First-principles data

When a Zr atom (bonded to 6 O at 2.07 to 2.24 Å and 1 N at 2.71 Å; 2.7 Å into the amorphous ZrO2 from the electrode's outer plane) in a stack of TiN(001)/a-ZrO2/TiN(001) stack with 5.2 extra O atoms per nm² is calculated with PBEsol ΔSCF on r2SCAN geometries (remark: atoms' shifts narrowly missed their lab check; one small model of the interface; the oxide's binding energies are probably too high), the Zr 3d binding-energy shift from gaseous ZrF4 (Fermi-level reference for the solid, vacuum-level reference for the gas) is -8.96 eV.